First-principles data

LAK on r2SCAN geometries predicts that an O atom (bonded to 3 In and 1 Zn; 3.80 Å from the defect) at an O vacancy (charge +2; the missing O was bonded to 3 In and 1 Zn; nearest metals In at 1.8 Å, Zn at 2.2 Å, In at 2.4 Å, In at 2.6 Å and Zn at 3.3 Å) in melt-quenched amorphous InGaZnO4 (quench rate 270 K/ps) (remark: such values missed their lab check; a learned potential made the glass; includes a lasting rearrangement of the glass) has a nuclear quadrupole coupling constant C_Q of ¹⁷O of 2.00 MHz. LAK on r2SCAN geometries gives an O atom (bonded to 2 In, 1 Ga and 1 Zn; to 2 In and 1 Zn without the defect; 1.64 Å from the defect) at an O vacancy holding one H (charge -1; as H on metal; the missing O was bonded to 2 In and 1 Zn; nearest metals Ga at 1.1 Å, Zn at 1.8 Å, Zn at 2.0 Å, In at 3.3 Å and Zn at 3.4 Å) in amorphous In-Ga-Zn oxide (In:Ga:Zn = 3:1:1) (remark: such values missed their lab check; a learned potential made the glass; it may ionize in a larger cell; metals trap two of the electrons, and in HSE06 such forms are almost never as stable as charge +1) a nuclear quadrupole coupling constant C_Q of ¹⁷O of -2.63 MHz. r²SCAN gives an O atom (bonded to 4 Zn; 3.80 Å from the defect) at interstitial H (charge +1; as a hydroxyl; nearest metals Zn at 2.4 Å, Zn at 2.5 Å, Zn at 2.5 Å, Zn at 2.6 Å and Zn at 2.6 Å) in amorphous oxide of Ga and Zn in the atomic ratio 1:5 (remark: such values missed their lab check; a learned potential made the glass) a nuclear quadrupole coupling constant C_Q of ¹⁷O of 1.31 MHz and a quadrupolar asymmetry parameter ηQ of 0.60. HSE06 on r2SCAN geometries predicts that an O atom (bonded to 3 In; 3.54 Å from the defect) at an O vacancy holding one H (charge -1; as H on metal; the missing O was bonded to 3 In and 1 Zn; nearest metals Zn at 1.9 Å, In at 2.2 Å, In at 2.6 Å, In at 3.1 Å and Zn at 3.7 Å) in amorphous In-Ga-Zn-O (In:Ga:Zn = 1:1:2) (remark: such values missed their lab check; a learned potential made the glass; metals trap two of the electrons, and in HSE06 such forms are almost never as stable as charge +1; includes a lasting rearrangement of the glass) has a nuclear quadrupole coupling constant C_Q of ¹⁷O of 3.99 MHz. r²SCAN gives an O atom (bonded to 1 Ga and 2 Zn; 3.69 Å from the defect) at interstitial H (charge -1; as a hydroxyl; nearest metals Zn at 2.4 Å, Zn at 2.4 Å, Zn at 2.6 Å, Zn at 2.7 Å and In at 2.7 Å) in amorphous In-Ga-Zn-O (In:Ga:Zn = 1:3:6) (remark: such values missed their lab check; a learned potential made the glass; it may ionize in a larger cell; metals trap two of the electrons, and in HSE06 such forms are almost never as stable as charge +1) a nuclear quadrupole coupling constant C_Q of ¹⁷O of 3.38 MHz and a quadrupolar asymmetry parameter ηQ of 0.81. HSE06 on r2SCAN geometries gives an O atom (bonded to 2 In and 2 Zn; 3.68 Å from the defect) at interstitial H (charge +1; as a hydroxyl; nearest metals Ga at 2.5 Å, Zn at 2.6 Å, Zn at 2.6 Å, Zn at 2.7 Å and Zn at 2.7 Å) in amorphous In-Ga-Zn-O (In:Ga:Zn = 1:3:2) (remark: such values missed their lab check; a learned potential made the glass) a nuclear quadrupole coupling constant C_Q of ¹⁷O of 2.56 MHz. HSE06 on r2SCAN geometries gives an O atom (bonded to 1 In and 2 Ga; 3.01 Å from the defect) at an O vacancy (charge 0; the missing O was bonded to 1 In, 1 Ga and 1 Zn; nearest metals Ga at 1.6 Å, Zn at 1.7 Å, In at 2.3 Å, In at 3.0 Å and Zn at 3.1 Å) in amorphous In-Ga-Zn-O (In:Ga:Zn = 4:2:3) (remark: such values missed their lab check; a learned potential made the glass) a nuclear quadrupole coupling constant C_Q of ¹⁷O of 5.49 MHz. HSE06 on r2SCAN geometries predicts that an O atom (bonded to 3 In; 2.79 Å from the defect) at interstitial H (charge -1; as H on metal; nearest metals In at 1.8 Å, In at 2.0 Å, In at 2.9 Å, In at 2.9 Å and In at 3.0 Å) in amorphous oxide of In and Zn in the atomic ratio 1:1 (remark: such values missed their lab check; a learned potential made the glass; usually not the lowest form at this charge) has a nuclear quadrupole coupling constant C_Q of ¹⁷O of 3.92 MHz.